amorphous ternary oxide containing gallium and zinc in a mole ratio of 1 to 5, O atom (bonded to 4 Zn at 1.89 to 2.34 Å), no defects, quench #3 by r²SCAN (remark: such values missed their lab check; a learned potential made the glass) => ¹⁷O quadrupole coupling constant (C_Q) 1.99 MHz, quadrupole asymmetry parameter η 0.27
InP (space group No. 216), primary knock-on indium atom, single 17.2 eV recoil along [-1 -0.72 0.65] in a 144-atom cell at 0 K, 4-fold P coordination, launched 11° from the vector to a bonded neighbour, initial line of flight passing 0.5 Å from the P atom 2.5 Å ahead by RPBE on r²SCAN geometries (remark: not checked against measurements) => stored energy E_stored of the displacement damage after structural relaxation 5.58 eV
lanthanum at the Σ5 (310)[001] symmetric tilt grain boundary in fcc copper, solute coverage of one atom per 0.81 nm² by r²SCAN (remark: not checked against measurements) => solute energy at the most stable free-surface site on either side of the fracture, relative to substitutional solution in bulk Cu (negative = segregates) -3.67 eV
clean monoclinic HfO2(001) surface, F atom (in F4Mo; bonded to Mo; F-Mo 1.80 Å) of reacted MoF6 (split into F4Mo (on Hf and O) and 2 × F (on Hf)), θ = 0.95 nm⁻² by PBEsol ΔSCF on r²SCAN+rVV10 geometries (remark: its lab check passed, but had no case like this; the surface is metastable, as it has a lower form; other products may be lower; less sure, as electrons probably drifted into a level that the hole pulls down) => F 1s BE (vs. E_vac of the adsorbate-free surface, one-point calibration to experiment) 691.71 eV
Si0.5Ge0.5(100)-(2×1):H (one H per dimer atom), etch step (*Si)Ge(OH)3 + H2O(g) → *SiH + Ge(OH)4(g) (H2O breaking the last Ge-Si back bond; once the site has reacted with 2 H2O), Ge site, reactant r(Ge-O) = 1.78, 1.79, 1.80 Å and r(Ge-Si) = 2.39 Å, rupture of the 2.39 Å bond, A_cell = 1.22 nm² by r²SCAN+rVV10 (remark: its k-points omit Γ, so the gap may be too wide; one random arrangement of the alloy) => E_HOMO (slab, before reaction, vs. vacuum) -5.02 eV, energy of the lowest unoccupied state of the initial slab, referenced to vacuum -3.20 eV
wurtzite AlN (space group P63mc), Ti on Al's site next to Zr on Al's site, charge 0, spin 1, about Cs symmetry, nucleus: Al with 4 N at 1.86 to 1.89 Å, 5.46 Å from the atom with the most spin, mean of 2 alike by DD-PBE0 on HSE06 geometries (remark: the ground state is unsure) => e²qQ/h of ²⁷Al -2.07 MHz, net unpaired spin inside the atomic Voronoi polyhedron 0.004 electrons
hydroxylated β-Ga2O3 substrate, (010) face, OH site density 5.8 nm^-2 (terminal) and 5.8 nm^-2 (bridging), reaction O-GaEt2* + OH → O-GaEt(OH)* + Et (ligand's substitution by a radical; following O-H* + GaEt3 → O-GaEt2* + C2H6; the grafted Ga is bonded to one O and one OH of the surface), lateral cell area of 1.37 nm² by HSE06-D3(BJ)//r²SCAN+rVV10 (remark: not checked against measurements) => E_rxn (separated products vs. separated reactants) -1.80 eV, E(separated products, best site found) − E(separated reactants) -2.34 eV, energy of the adsorbed products relative to the separated reactants, before desorption -2.17 eV, E_des of the gaseous product 0.37 eV
Ni2Si (space group No. 62), Ta diffusion by exchange with a vacancy, substitutional on the Ni site, paired with a Ni vacancy, b < a < c setting by RPBE on r²SCAN geometries (remark: the same calculation in r2SCAN missed its lab check) => activation energy of diffusion at a fixed vacancy concentration 1.35 eV
wurtzite GaN (space group No. 186), Ru interstitial (Ru_i), charge +1, spin 1/2, about Cs symmetry, nucleus: Ga with 4 N at 1.83 to 2.08 Å and 1 Ru at 2.28 Å, 2.28 Å from the atom with the most spin by HSE06 (remark: this charge is never the stable one; the isotropic part lacks core polarization) => gallium-69 contact hyperfine constant -41.3 MHz, dipolar hyperfine coupling T(⁶⁹Ga) (A∥ = A_iso + 2T) 0.97 MHz
RhH(PF3)4* → RhH(PF3)3* + PF3* on NH/Rh(111) (NH precoverage = 5.7 nm⁻²), lateral cell area: 1.57 nm² by optB88-vdW//rev-vdW-DF2 (remark: the same calculation in rev-vdW-DF2 missed its lab check on clean surfaces' barriers; an adsorbed state may be short-lived) => forward activation barrier from the adsorbed reactant 0.14 eV
C (space group Fd-3m), Mn on C's site, net spin 1 μB at charge 0 and 0 μB at charge -1 by DD-r²SCAN (remark: such values missed their lab check) => classical (Franck-Condon) emission energy for radiative electron capture at charge 0 2.33 eV, E_abs for electron photoemission to the conduction band from q = -1 (vertical) 2.40 eV, vertical emission energy for recombination of a valence band hole with the defect in charge state -1 3.19 eV, Franck-Condon photoionization energy for hole release from charge 0 3.26 eV
sapphire (Al2O3), C–C complex (CO–CO), charge 0, spin 1, about C1 symmetry, nucleus: Al with 5 O at 1.86 to 2.02 Å and 1 C at 2.05 Å, 2.95 Å from the atom with the most spin by HSE06 (remark: the isotropic part lacks core polarization) => smallest-magnitude principal component of A(²⁷Al) 87.0 MHz, intermediate-magnitude principal value of the ²⁷Al hyperfine tensor 87.5 MHz, largest-magnitude principal value of the ²⁷Al hyperfine tensor 106 MHz
Ti5Si3 (space group No. 193), C interstitial (C_i), C in its ground-state site, adjacent to 6 Ti, carbon reference state: diamond by r²SCAN (remark: not checked against measurements) => solution energy without ZPE correction -2.02 eV
O vacancy holding one H in amorphous In-Ge oxide (In:Ge = 5:1) by HSE06 (relaxed in HSE06) (remark: a learned potential made the glass; not checked against measurements; the RPA puts such levels lower in energy; some of its traps are shallow in r2SCAN, and may ionise in a larger cell) => transition energy E(+1/-1), standard deviation over sites 0.37 eV, standard deviation of the (+1/-1) charge transition level over sites, after any downhill hop in each charge state 0.33 eV
Ga–O bond cleavage in GaF2(H2O)-OGa(OH)2(H2O) (a cluster model of Ga2O3) by F⁻ in aqueous solution, 3 additional explicit H₂O, etchant at 1 mol L⁻¹, path starting with binding of the new group at the metal center by PBE0-D3(BJ)/SMD//B3LYP-D4 (remark: this method missed its lab check; the change with temperature is unreliable; the metal has fewer neighbors than in many solids, so may react far more easily than its film; the metal may hold too few waters; ωB97M-V's barriers on metals are below measured ones; forms with a further bridge, which can be much lower, were left out) => log10 of the per-bond transition state theory rate in s⁻¹ at 80 °C in 1 M etchant 8.7
4-layer stack of WSi2N4 in AbBcBbA CaAbAaC AbBcBbA BcCaCcB stacking, stacking written from the bottom layer up, anion sites capitalized by LDA (remark: not checked against measurements) => lattice constant (fixed at the monolayer value) 2.885 angstrom, dipole potential step (upper vacuum relative to lower vacuum) 140.6 mV, 2D polarization Pz (+z upward, normal to the layers) 1.245 pC/m
pristine (010) facet of Pnma NiSi (smallest lattice constant b), I atom (bonded to Hf, and to Ni of the surface; one of 2 alike) of intact adsorbed HfI4, θ = 0.89 nm⁻² by r²SCAN on r²SCAN+rVV10 geometries (remark: the thin slab distorts; the surface is metastable, as it has a lower form; partly dissociated, with a bond stretched by over 18%; at best metastable, as a reacted form is lower) => Bader effective charge of iodine in the ground state -0.46 e, final-state partial charge on I from Bader analysis, including the charge of the core hole 0.01 e, change in adsorbate Bader electron population from the ground state to the core-hole state (overestimates electron transfer) 0.70
N_O + H near the interface of amorphous Al2O3 on amorphous InGaZn4O7, 2.2 Å deep in a-InGaZn4O7, measured from interface 1 by r²SCAN (remark: one site in one model; one charge is only metastable; the glass itself may hold the carrier; the passivant doesn't stay bonded at the defect; includes a wider rearrangement of the stack; its depth differs with its charge; the same calculation in HSE06 missed its lab check) => +3/+2 CTL referenced to the VBM of amorphous InGaZn4O7 -0.04 eV
chlorine loss from adsorbed SiH3Cl (SiH3Cl* → SiH3* + Cl*) on the Si-terminated C54-TiSi2(111) slab carrying 1.7 preadsorbed C6H6/nm², lateral cell area: 1.82 nm² by harmonic transition-state theory on r²SCAN+rVV10//rev-vdW-DF2 (remark: the same calculation in rev-vdW-DF2 missed its lab check on clean surfaces' barriers; only an estimate, as no saddle converged) => log10 of the reverse reaction rate per site in s⁻¹ at unit coverages and 300 °C 8.6, log10 of the reactive sticking coefficient at 300 °C, neglecting site blocking by the layer -1.0
Ni3Sn4 (space group No. 12), Ni3Sn4-type, b < c < a, β = 105°, tensile σ along [001], all other σij = 0 by r²SCAN => ρv² of the slowest elastic wave at 8.8% elongation 8.9 GPa
wurtzite-structure ZnO with 8.33% of its cation sites occupied by Be, (0001) epitaxial film, biaxial strain of +2%, alloy modelled by one Zn44Be4O48 SQS, spatially uniform P reversal passing through hexagonal BN-like layers by LDA (remark: not checked against measurements) => polarization reversal barrier 179.3 meV per formula unit, ΔE(reversed − initial), same dopant site occupancy 0.0 meV per formula unit, half the switched polarization along c 82.1 μC cm⁻²
gaseous Y(NH2)(NMe2)2, name: amidobis(dimethylamido)yttrium by binary-encounter-Bethe (BEB) theory on Hartree-Fock orbitals with an ωB97M-V threshold (remark: not checked against measurements) => peak total electron-impact ionisation cross-section 23.0 Å², electron energy at which the ionization cross section peaks 75 eV
SiC (space group No. 186), interstitial sodium at an a-type threading edge dislocation (TED), 4H crystal, dislocation running along [0001], b = 1/3⟨11-20⟩, plane of glide (1-100), energetically preferred core of those found, line coverage of one defect per 10.1 Å by dielectric-dependent r²SCAN hybrid on r²SCAN geometries (remark: the same calculation in r2SCAN missed its lab check in Si; the clean core has a lower form, which was corrected for; may not be converged with the cell's size; a better reconstructed core would probably bind less) => Eb to the dislocation (Eb > 0 attractive), EF at midgap, q_core = -1, q_bulk = +1 5.96 eV
O_i near the a-HfO2/1L-MoS2 interface, 0.1 Å into the monolayer MoS2 from interface 2, bonded to 3 Hf at charge +2, bonded to 3 Hf at charge -2, Fermi level at the VBM of monolayer MoS2, against O2 molecules by HSE06+D3(BJ) (remark: one site in one model; the defect moves or rebonds away from this site; its depth differs with its charge; not checked against measurements) => formation energy (q = -2) 3.15 eV